Simulation summary

When a surface O atom (bonded to H and Hf, and to Ti of the adsorbate; 0.1 Å above the adsorbate-free surface's top heavy atom) beside intact adsorbed TiF4 on OH-terminated m-HfO₂(-111) (terminal OH: 2.3 nm⁻², bridging OH: 2.3 nm⁻²) (surface coverage 0.76 nm⁻²) is calculated with r²SCAN on r²SCAN+rVV10 geometries, the Bader atomic charge q(O) in the electronic ground state is -1.25 e and the Bader charge on core-ionised O, counting the hole's positive charge is -0.81 e.